Computed values

With r2SCAN+rVV10, we obtain for Sb at the Ni position in NiCo$_{2}$S$_{4}$ (I4$_{1}$/amd, #141) (1 in every 4 substituted) a density of states within about 0.4 eV of the Fermi level of 0.427 states/eV per atom. With optPBE-vdW, we obtain for Al at the Mn position in Mg$_{2}$MnO$_{3}$ (Immm, #71) (1 in every 6 substituted) (remark: doubtful: the moment doesn't fit the electron count, so bands are partly filled on this k-mesh) a net spin moment of the cell of 4.192 μB and a largest spin moment on one atom of 4.300 μB.